crystal, system, theory, remark, result
free pair of neutral sodium and lanthanum atoms, "energies in the center-of-mass system, classical scattering by the repulsive branch of the lowest state identified", scalar-relativistic CCSD(T), "not checked against measurements; less sure, as one determinant describes the pair poorly", momentum-transfer cross section (at 100 eV) 3.96 Å²; momentum-transfer cross section (at 300 eV) 2.23 Å²; momentum-transfer cross section (at 1000 eV) 1.12 Å²; momentum-transfer cross section (at 3000 eV) 0.529 Å²
OH-terminated amorphous InGaZnO4 (6.9 OH nm⁻²), "F atom (bonded to Si, and to In of the surface) of intact adsorbed SiF4, areal coverage of 0.86 per square nanometer", HSE06 ΔSCF on r²SCAN+rVV10 geometries, "not checked against measurements; one small patch, and a learned potential made the glass; the surface is metastable, as it has a lower form; a bond of the surface opens", core-level F 1s binding-energy shift (relative to F bonded to Si in gaseous SiF4) -4.20 eV